{"formula": "amorphous In-Ga-Zn oxide (In:Ga:Zn = 1:1:2)", "case": "O atom (bonded to 1 Ga and 2 Zn; 2.82 Å from the defect) at an O vacancy (charge +2; the missing O was bonded to 2 Ga and 1 Zn; nearest metals Zn at 1.9 Å, Ga at 2.2 Å, Zn at 2.5 Å, Zn at 2.6 Å and Ga at 2.9 Å)", "xc": "HSE06 on r2SCAN geometries", "remark": "such values missed their lab check; a learned potential made the glass; includes a lasting rearrangement of the glass; the sign means little, as η is near 1", "NQCC C_Q for ¹⁷O [MHz]": -5.88}
{"formula": "amorphous InGaZnO4 of low density (4.75 g/cm³)", "case": "O atom (bonded to 3 Ga and 1 Zn; 2.71 Å from the defect) at an O vacancy (charge +2; the missing O was bonded to 1 In, 1 Ga and 1 Zn; nearest metals Zn at 2.0 Å, In at 2.3 Å, Ga at 2.9 Å, Zn at 3.2 Å and Ga at 3.3 Å)", "xc": "LAK on r2SCAN geometries", "remark": "such values missed their lab check; a learned potential made the glass", "NQCC C_Q for ¹⁷O [MHz]": 1.71}